First-principles data

When Mn4AlSnGe [#99] is calculated with DFT-r2SCAN (remark: the magnetic order is undecided), the net magnetic moment μ is 0.58 μB per atom.

We ran DFT-r2SCAN on TcAu2Tl5 [P321] and found that its net magnetic moment μ is 0.00 μB per atom.

We ran DFT-r2SCAN on Ca3CTe [#127] and found that its net magnetic moment μ is 0.00 μB per atom.

We ran r2SCAN+U on GeV2O5 [#70] and found that its net magnetic moment μ is 0.00 μB per atom.

When ZrMoBC [Cmcm] is calculated with DFT-r2SCAN, the net magnetic moment μ is 0.00 μB per atom.

When Ru3Te5 [#36] is calculated with r2SCAN+rVV10 (remark: the magnetic order is undecided), the net magnetic moment μ is 0.02 μB per atom.

We ran DFT-r2SCAN on La5Ru3In2 [#199] and found that its net magnetic moment μ is 0.00 μB per atom.

When MoMn3AlAs4 [C2/m] is calculated with r2SCAN+rVV10 (remark: the magnetic order is undecided), the net magnetic moment μ is 1.25 μB per atom.